{"compound": "L12 Co3Ta", "space_group": "Pm-3m", "system": "substitutional lead on the tantalum site (Pb_Ta), substitution level 1/8", "method": "HSE06 hybrid DFT", "near-Fermi-level density of states (DOS, window half-width ≈ 0.4 eV) [states/eV per atom]": 0.308}
{"compound": "niobium monosulfide", "space_group": "P-6m2", "system": "substitutional selenium on the sulfur site (Se_S), dopant: Se, 12.5%", "method": "r2SCAN meta-GGA", "remark": "doubtful: the cells may differ in a second way, such as a distortion that only some of them made, so their differences needn't come from the stated change", "near-Fermi-level density of states (DOS, window half-width ≈ 0.4 eV) [states/eV per atom]": 0.563}
{"compound": "Sr2RuCoO6", "space_group": "C2/m", "system": "neutral Ru vacancy, 40-atom cell", "method": "r2SCAN meta-GGA", "near-Fermi-level density of states (DOS, window half-width ≈ 0.4 eV) [states/eV per atom]": 0.299, "spin polarization near the Fermi level [%]": 58.41, "net magnetic moment of the simulation cell (spin only) [μ_B]": 20}
{"compound": "A15 V3Pd", "space_group": "Pm-3n", "system": "As substituting for Pd, 1 in 8", "method": "DFT (PBEsol)", "near-Fermi-level density of states (DOS, window half-width ≈ 0.4 eV) [states/eV per atom]": 1.190}
{"compound": "Ge2SbSe3", "space_group": "P21/m", "method": "r²SCAN+rVV10", "near-Fermi-level density of states (DOS, window half-width ≈ 0.4 eV) [states/eV per atom]": 0.204}
{"compound": "Ti2Si3", "space_group": "Fmmm", "system": "neutral silicon monovacancy (V_Si) (site 1 of 2), 30-site supercell", "method": "DFT-LDA", "near-Fermi-level density of states (DOS, window half-width ≈ 0.4 eV) [states/eV per atom]": 0.522}
{"compound": "Ni5Mn2Ge", "space_group": "Pbam", "system": "neutral nickel-on-germanium antisite defect (Ni_Ge), 32-site supercell", "method": "r2SCAN meta-GGA", "near-Fermi-level density of states (DOS, window half-width ≈ 0.4 eV) [states/eV per atom]": 0.485, "spin polarization near the Fermi level [%]": -21.85, "net magnetic moment of the simulation cell (spin only) [μ_B]": 41.69, "highest spin moment of any atom [μ_B]": 3.693}
{"compound": "Al5PtTi", "space_group": "P4/mmm", "method": "MS-PBEl", "near-Fermi-level density of states (DOS, window half-width ≈ 0.4 eV) [states/eV per atom]": 0.462}
{"compound": "RuBe2", "space_group": "P63/mmc", "system": "neutral beryllium monovacancy (V_Be) (site 2 of 2), 36-site supercell", "method": "DFT-LDA", "near-Fermi-level density of states (DOS, window half-width ≈ 0.4 eV) [states/eV per atom]": 0.634}
{"compound": "Rh2TaMg", "space_group": "P4/mmm", "method": "rMS-RPBEl", "near-Fermi-level density of states (DOS, window half-width ≈ 0.4 eV) [states/eV per atom]": 0.699}
{"compound": "L12 Rh3Ti", "system": "substitutional rhenium on the titanium site (Re_Ti), dopant: Re, 12.5%", "method": "HSE06 hybrid DFT", "near-Fermi-level density of states (DOS, window half-width ≈ 0.4 eV) [states/eV per atom]": 0.460}
{"compound": "AuAsTe", "space_group": "Pnma", "system": "neutral As interstitial, 24-atom cell", "method": "SOGGA", "near-Fermi-level density of states (DOS, window half-width ≈ 0.4 eV) [states/eV per atom]": 0.325}